{"compound": "amorphous In-Ga-Zn-O (In:Ga:Zn = 3:2:1)", "system": "O atom (neighbours Ga at 1.81 Å (which has 4 O), In at 2.07 Å (5 O), In at 2.13 Å (6 O); 3.73 Å from the defect) at an O vacancy (charge 0; the missing O was bonded to 2 In, 1 Ga and 1 Zn; nearest metals Ga at 1.5 Å, In at 2.1 Å, In at 2.6 Å, Zn at 2.9 Å and Zn at 3.0 Å), 1 eV broadening, energies calibrated against the measured ZnO peak", "method": "LAK with a full core hole on r2SCAN geometries", "remark": "such values missed their lab check; a learned potential made the glass", "X-ray absorption onset E_onset at the O K edge (0.25 Mb criterion) [eV]": 531.58, "centroid energy of the O K-edge absorption spectrum between 528 and 548 eV [eV]": 538.84, "O K-edge XAS peak position (1st of 2 peaks) [eV]": 535.2, "photon energy of O K-edge absorption peak 2 of 2 [eV]": 540.5}
{"compound": "amorphous In-Zn-O with In:Zn = 2:1", "system": "O atom (neighbours Zn at 1.96 Å (which has 5 O), In at 2.07 Å (5 O), In at 2.25 Å (6 O), In at 2.30 Å (6 O)), non-defective cell, melt-quench realization 5, spectrum broadened by 1 eV, photon energies calibrated using the experimental ZnO peak", "method": "LAK with a full core hole on r2SCAN geometries", "remark": "such values missed their lab check; a learned potential made the glass", "X-ray absorption onset E_onset at the O K edge (0.25 Mb criterion) [eV]": 531.68, "centroid energy of the O K-edge absorption spectrum between 528 and 548 eV [eV]": 538.40, "O K-edge XAS peak position (1st of 4 peaks) [eV]": 534.5, "photon energy of O K-edge absorption peak 2 of 4 [eV]": 538.8, "O K-edge photoabsorption peak location (no. 3 of 4) [eV]": 543.2, "position of the 4th of 4 absorption peaks at the O K edge [eV]": 545.7}